compound	system	theory	remark	top-interface CBO shift from the stoichiometric-interface value [eV]
polar Pca2_1 Hf₀.₅Zr₀.₅O₂(001) slab between the Ti faces of two TiN(111) electrodes shorted together	8 cation planes thick, ordered alloy, rock-salt TiN strained to fit the film, abrupt single-domain model, polarization counted from cubic fluorite, with Ta in place of all the outermost cations and 1/2 O added for each outermost cation at its top interface, polarized toward the top interface	PBEsol on r2SCAN+rVV10 geometries	not checked against measurements; the reference film became distorted at an interface	0.66